HSE06-D3(BJ) run on α-cristobalite SiO2(101) with 4.9 single silanols per nm², band of the antisymmetric Hf-Cl stretch of Cl bonded to Hf (mixed with the torsion of OH bonded to Si; one mode per cell) at the reacting site before the step O-HfCl3* + H2 → O-HfHCl2* + HCl (earlier: HfCl4 binds at O-H and loses Cl as HCl), 1.6 nm² cell finished: average length of the stretching bonds = 2.360 Å